Computed values

Formula & Space group & System & Functional & Activation energy for Ag vacancy hopping (machine-learned force field) [eV] & ML-potential V_Ag diffusion barrier E$_{mig}$ for transport in all three directions [eV] \\
\hline
ordered AgBr$_{0.5}$Cl$_{0.5}$ & P4/mmm & ion: Ag, by: vacancy & the learned potential PET-MAD (on structures that it relaxed and DFT didn't) & 0.18 & 0.26 \\